We ran r²SCAN on B3 aluminum phosphide and found that its total energy per atom referenced to the wurtzite (B4) structure is -5.40 meV per atom.
When aluminum nitride (AlN) in P63/mmc (relaxed from the NiAs structure type) is calculated with PET-OMat-S (machine-learned potential), the total energy per atom referenced to the wurtzite (B4) structure is 333.9 meV per atom.
When zinc-blende gallium nitride in F-43m is calculated with GGA-PBEsol, the total energy per atom referenced to the wurtzite (B4) structure is 5.48 meV per atom.
We ran MS2 on InN in P63/mmc (remark: doubtful: it includes the strain energy of another functional's geometry) and found that its total energy per atom referenced to the wurtzite (B4) structure is 312.4 meV per atom.
When cadmium telluride (CdTe) in P3m1 is calculated with LDA (remark: doubtful: it includes the strain energy of another functional's geometry), the total energy per atom referenced to the wurtzite (B4) structure is 338.8 meV per atom.
We ran PW91 on zinc-blende niobium nitride (remark: doubtful: it includes the strain energy of another functional's geometry) and found that its total energy per atom referenced to the wurtzite (B4) structure is 38.73 meV per atom.
When cadmium sulfide (CdS) in P63/mmc is calculated with LDA (remark: doubtful: it includes the strain energy of another functional's geometry), the total energy per atom referenced to the wurtzite (B4) structure is 119.9 meV per atom.